First-principles data

We ran TASK on r2SCAN geometries on CdTe (F-43m) with Cl replacing 3.12% of the Te atoms (4.5×10²⁰ cm⁻³) (neutral dopants in a periodic supercell, lattice constants fixed at the undoped r2SCAN+rVV10 values, without SOC) (remark: the same calculation in HSE06 missed its lab check; the Fermi level is uncertain; the sampled k-points may miss some valleys) and found that its ε_F − ε_v is 2.734 eV and its shift of the absorption edge to higher energy is 0.861 eV.
When H-doped rutile GeO2 (P42/mnm) with 2.08% of the O sites substituted (1.5×10²¹ cm⁻³) (neutral dopants in a periodic supercell, undoped r2SCAN lattice parameters, without SOC) is calculated with HSE06 on r2SCAN geometries (remark: this method missed its lab check; the Fermi level is uncertain), the ε_F − ε_v is 4.803 eV and the shift of the absorption edge to higher energy is 1.323 eV.
We ran HSE06 on r2SCAN geometries on F-doped rutile GeO2 (P42/mnm) with 3.12% of the O sites substituted (2.2×10²¹ cm⁻³) (neutral dopants in a periodic supercell, undoped r2SCAN lattice parameters, without SOC) (remark: this method missed its lab check) and found that its ε_F − ε_v is 5.072 eV, its shift of the absorption edge to higher energy is 1.654 eV, its optical (conductivity) effective mass of electrons is 0.514 m₀ and its ħω_p is 2.45 eV.
We ran HSE06 on r2SCAN geometries on GaP (F-43m) at 6.25% Te occupancy of the P site (1.5×10²¹ Te atoms per cm³) (neutral dopants in a periodic supercell, undoped r2SCAN lattice parameters, without SOC) (remark: this method missed its lab check; the sampled k-points may miss some valleys) and found that its ε_F − ε_v is 2.528 eV, its optical (conductivity) effective mass of electrons is 0.399 m₀ and its ħω_p is 2.31 eV.
We ran HSE06 on r2SCAN geometries on InN (P63mc) with Ge on 6.25% of the In sites (2.0×10²¹ cm⁻³) (periodic array of neutral dopants, at the undoped r2SCAN lattice, no spin-orbit coupling) (remark: this method missed its lab check) and found that its ε_F − ε_v is 2.540 eV, its shift of the absorption edge to higher energy is 2.160 eV, its optical (conductivity) effective mass of electrons is 0.516 m₀ and its ħω_p is 2.31 eV.
When cubic ZnS (F-43m) with Cl on 6.25% of the S sites (1.6×10²¹ cm⁻³) (periodic array of neutral dopants, at the undoped r2SCAN lattice, no spin-orbit coupling) is calculated with r²SCAN (remark: the same calculation in HSE06 missed its lab check; the sampled k-points may miss some valleys), the ε_F − ε_v is 3.799 eV, the shift of the absorption edge to higher energy is 1.240 eV, the optical (conductivity) effective mass of electrons is 0.498 m₀ and the ħω_p is 2.10 eV.
When AlP (F-43m) at 6.25% Sn occupancy of the Al site (1.5×10²¹ Sn atoms per cm³) (neutral dopants in a periodic supercell, undoped r2SCAN lattice parameters, without SOC) is calculated with TASK on r2SCAN geometries (remark: the same calculation in HSE06 missed its lab check; the Fermi level is uncertain), the ε_F − ε_v is 2.870 eV.
We ran LAK on r2SCAN geometries on niobium-doped cubic-phase SrTiO3 (Pm-3m) (Nb on 3.7% of Ti sites, 6.2×10²⁰ Nb atoms per cm³) (neutral dopants in a periodic supercell, undoped r2SCAN lattice parameters, without SOC) (remark: the same calculation in HSE06 missed its lab check; forms that distort the whole host were lower) and found that its ε_F − ε_v is 2.650 eV, its optical (conductivity) effective mass of electrons is 0.733 m₀ and its ħω_p is 1.08 eV.
We ran HSE06 on r2SCAN geometries on CdTe (F-43m) with Cl replacing 6.25% of the Te atoms (9.0×10²⁰ cm⁻³) (neutral dopants in a periodic supercell, lattice constants fixed at the undoped r2SCAN+rVV10 values, without SOC) (remark: this method missed its lab check; the Fermi level is uncertain; the sampled k-points may miss some valleys) and found that its ε_F − ε_v is 2.530 eV and its shift of the absorption edge to higher energy is 1.125 eV.
When diamond (Fd-3m) with Sb_C defects at a concentration of 2.8×10²¹ cm⁻³ (site fraction 1.56%) (neutral dopants in a periodic supercell, undoped r2SCAN lattice parameters, without SOC) is calculated with HSE06 on r2SCAN geometries (remark: this method missed its lab check; the Fermi level is uncertain), the ε_F − ε_v is 5.281 eV.
When ZnSe (F-43m) with Al replacing 3.12% of the Zn atoms (6.9×10²⁰ cm⁻³) (neutral dopants in a periodic supercell, undoped r2SCAN lattice parameters, without SOC) is calculated with HSE06 on r2SCAN geometries (remark: this method missed its lab check; the sampled k-points may miss some valleys), the ε_F − ε_v is 3.519 eV, the shift of the absorption edge to higher energy is 1.269 eV, the optical (conductivity) effective mass of electrons is 0.369 m₀ and the ħω_p is 1.60 eV.
We ran HSE06 on r2SCAN geometries on substitutionally Nb-doped MgZnO2 (Pmc21, 12.5% of Mg sites, 2.6×10²¹ cm⁻³) (ordered alloy, periodic dopants in charge state q = 0, undoped lattice parameters from r2SCAN, w/o SOC) (remark: this method missed its lab check) and found that its ε_F − ε_v is 5.292 eV, its shift of the absorption edge to higher energy is 1.464 eV, its optical (conductivity) effective mass of electrons is 0.563 m₀ and its ħω_p is 2.55 eV.
When cubic ZnS (F-43m) with I on 3.12% of the S sites (8.0×10²⁰ cm⁻³) (periodic array of neutral dopants, at the undoped r2SCAN lattice, no spin-orbit coupling) is calculated with LAK on r2SCAN geometries (remark: the same calculation in HSE06 missed its lab check; the sampled k-points may miss some valleys), the ε_F − ε_v is 4.081 eV, the shift of the absorption edge to higher energy is 1.007 eV, the optical (conductivity) effective mass of electrons is 0.464 m₀ and the ħω_p is 1.54 eV.
We ran HSE06 on r2SCAN geometries on the 3C polytype of SiC (F-43m) in which selenium substitutes for 1.56% of the carbon atoms (7.6×10²⁰ dopants per cm³) (neutral dopants in a periodic supercell, undoped r2SCAN lattice parameters, without SOC) (remark: this method missed its lab check; the Fermi level is uncertain) and found that its ε_F − ε_v is 2.665 eV.
When O-doped InN (P63mc, 1.39% of N sites substituted, 4.5×10²⁰ cm⁻³) (neutral dopants in a periodic supercell, undoped r2SCAN lattice parameters, without SOC) is calculated with TASK on r2SCAN geometries (remark: the same calculation in HSE06 missed its lab check), the ε_F − ε_v is 1.720 eV, the shift of the absorption edge to higher energy is 1.242 eV, the optical (conductivity) effective mass of electrons is 0.309 m₀ and the ħω_p is 1.41 eV.
When BP (F-43m) with Te replacing 1.56% of the P atoms (6.7×10²⁰ cm⁻³) (neutral dopants in a periodic supercell, undoped r2SCAN lattice parameters, without SOC) is calculated with r²SCAN (remark: the same calculation in HSE06 missed its lab check), the ε_F − ε_v is 1.570 eV, the optical (conductivity) effective mass of electrons is 0.378 m₀ and the ħω_p is 1.56 eV.
When α-Ga2O3 (R-3c) with Cl on 1.04% of the O sites (6.5×10²⁰ cm⁻³) (periodic array of neutral dopants, at the undoped r2SCAN lattice, no spin-orbit coupling) is calculated with TASK on r2SCAN geometries (remark: the same calculation in HSE06 missed its lab check), the ε_F − ε_v is 5.396 eV, the optical (conductivity) effective mass of electrons is 0.389 m₀ and the ħω_p is 1.52 eV.
We ran TASK on r2SCAN geometries on α-phase Ga2O3 (space group R-3c) with 6.25% of the Ga atoms replaced by Ge (2.6×10²¹ cm⁻³) (neutral dopants in a periodic supercell, undoped r2SCAN lattice parameters, without SOC) (remark: the same calculation in HSE06 missed its lab check) and found that its ε_F − ε_v is 5.966 eV, its optical (conductivity) effective mass of electrons is 0.542 m₀ and its ħω_p is 2.57 eV.
We ran HSE06 on r2SCAN geometries on In2O3 (Ia-3) with Br on 4.17% of the O sites (1.9×10²¹ cm⁻³) (periodic array of neutral dopants, at the undoped r2SCAN lattice, no spin-orbit coupling) (remark: this method missed its lab check) and found that its ε_F − ε_v is 4.205 eV, its shift of the absorption edge to higher energy is 1.644 eV, its optical (conductivity) effective mass of electrons is 0.432 m₀ and its ħω_p is 2.47 eV.
We ran TASK on r2SCAN geometries on substitutionally H-doped MgZnO2 (Pmc21, 3.12% of O sites, 1.3×10²¹ cm⁻³) (ordered alloy, periodic array of neutral dopants, site beside 2 Mg and 2 Zn, at the undoped r2SCAN lattice, site symmetry m, no spin-orbit coupling) (remark: the same calculation in HSE06 missed its lab check; another form is close in energy, and other methods may prefer it; the Fermi level is uncertain) and found that its ε_F − ε_v is 4.584 eV and its shift of the absorption edge to higher energy is 0.817 eV.
When ZnSe (F-43m) at 6.25% Br occupancy of the Se site (1.4×10²¹ Br atoms per cm³) (neutral dopants in a periodic supercell, undoped r2SCAN lattice parameters, without SOC) is calculated with HSE06 on r2SCAN geometries (remark: this method missed its lab check; the sampled k-points may miss some valleys), the ε_F − ε_v is 3.750 eV, the shift of the absorption edge to higher energy is 1.522 eV, the optical (conductivity) effective mass of electrons is 0.396 m₀ and the ħω_p is 2.19 eV.